Simulation summary

Formula; Symmetry; System; Functional; Remark; Result; lab value
Cd2O4SnZn; Pmm2; -; PBE+D3(BJ); -; reciprocal of the direction-averaged inverse hole effective mass 4.059 m_0; -
WMoO6; P21; -3% biaxial strain in the (001) plane; rSCAN; doubtful; reciprocal of the direction-averaged inverse hole effective mass 1.646 m_0; -
BiLi3O4; Pmn21; -; GGA-PBE; -; reciprocal of the direction-averaged inverse hole effective mass 1.095 m_0; -
YScInN3; P3m1; -; GGA-PBE; doubtful; reciprocal of the direction-averaged inverse hole effective mass 0.545 m_0; -
potassium hexabromoselenate; Fm-3m; +0.5% [110] uniaxial strain; rSCAN; doubtful; reciprocal of the direction-averaged inverse hole effective mass 1.075 m_0; -
ordered In0.5Ga0.5Se0.5Te0.5; Ima2; -; r²SCAN; -; reciprocal of the direction-averaged inverse hole effective mass 0.317 m_0; -
GeI2P2Zn2; C2; -; GGA-PBE; -; reciprocal of the direction-averaged inverse hole effective mass 0.714 m_0; -
InN5Sc2Y2; Immm; -; r²SCAN; -; reciprocal of the direction-averaged inverse hole effective mass 0.443 m_0; -
silicon carbide; P63/mmc; -; rev-vdW-DF2; -; reciprocal of the direction-averaged inverse hole effective mass 0.530 m_0; SiC (6H, P63mc): hole mass 1 m_e (p-type, Hall measurements)
ordered Mg0.75Cd0.125Zn0.125O; C2/m; +2.25% [100] uniaxial strain; vdW-DF; -; "reciprocal of the direction-averaged inverse hole effective mass 1.102 m_0; strain energy per atom 4.366 meV atom⁻¹; uniaxial tensile stress (negative in compression) 5.760 GPa"; -
As3La3SSr; P-6m2; -; GGA-PBEsol; -; reciprocal of the direction-averaged inverse hole effective mass 0.336 m_0; -
Ca2O6PbZr; P4/mmm; -; GGA-PBEsol; doubtful; reciprocal of the direction-averaged inverse hole effective mass 0.627 m_0; -